SrSn2Se3 (Pmc2_1); HSE06; a 4.074 Å; b-axis lattice constant 11.17 Å; unit cell dimension c 7.570 Å; density 5.418 g/cm3; mean nearest-neighbour (NN) spacing 2.833 Å; shortest interatomic distance d_min 2.690 Å
cubic Ti3Sb, Sn-on-Sb substitution, substituted fraction x = 1/8; r2SCAN; a 5.210 Å; ⟨dNN⟩ (dopant site, 12-fold coordination) 2.933 Å; relative change in volume per atom 0.161 %
Cd3PI3 (Pm), Ga substituting for Cd (site 2 of 3), 1 in 12; HSE06; a 7.363 Å; b-axis lattice constant 4.496 Å; unit cell dimension c 7.856 Å; mean dopant–nearest-neighbour distance 2.424 Å; relative change in volume per atom -0.449 %
chalcopyrite CdSiAs2; HSE06; a 5.918 Å; unit cell dimension c 10.96 Å [experiment: a = 5.884, c = 10.882 Å (chalcopyrite, 298 K)]
Zr3AlC2 MAX phase (P6_3/mmc); r2SCAN; a 3.335 Å; unit cell dimension c 19.93 Å [experiment: a = 3.333 Å (312 MAX phase)]
Y2RhSi2 (C2/m); r2SCAN; a 10.57 Å; b-axis lattice constant 4.208 Å; unit cell dimension c 10.07 Å; density 5.692 g/cm3; mean nearest-neighbour (NN) spacing 2.644 Å; β angle of the conventional unit cell 118.7 degrees
HfRuSb (F-43m); r2SCAN; a 6.284 Å; density 10.74 g/cm3; mean nearest-neighbour (NN) spacing 2.721 Å; shortest interatomic distance d_min 2.721 Å
Sc9ZrIn2 (P4/mmm); r2SCAN; a 4.520 Å; unit cell dimension c 13.84 Å